First-principles data

## Ba4P2O (Cmce), (001) surface, terminated by a half-occupied layer of Ba, with Ba beneath, from the bulk band edges
DFT-HSE06 results
ionization potential (IP): 2.1 eV

## ordered ZnSn0.5Si0.5P2 (I-4), Va_Zn center, Wyckoff site 2c, atomic coordinates 0, 0.5, 0.25
r²SCAN with HSE06 band edges results
remark: further charges may be stable
full width at half maximum of the emission band at room temperature for electron capture at charge +2: 0.25 eV

## MnSi4P4 (P1), (001) surface, P-terminated, with Si, P and Mn beneath
DFT-r2SCAN results
E_vac − EF: 5.1 eV

## BaNi9As5 (P63/mmc), dilute Sn impurity
DFT-r2SCAN results
remark: it replaces As; with a chemical potential of -1.15 eV for the replaced atom
solution energy E_sol (elemental solute reference): -0.46 eV